First-principles data

## hexagonal La2O3, Cr-on-La substitution, charge 0, spin 3/2, about Cs symmetry, nucleus: La with 7 O at 2.37 to 2.78 Å, 3.9 Å from the atom with the most spin, mean of 2 alike
PBEsol on HSE06 geometries results
remark: hardly checked against measurements for such a metal; the isotropic part lacks core polarization
isotropic hyperfine constant a_iso of ¹³⁹La: -1.51 MHz
lanthanum-139 axial hyperfine parameter b (with A∥ = a + 2b): -0.32 MHz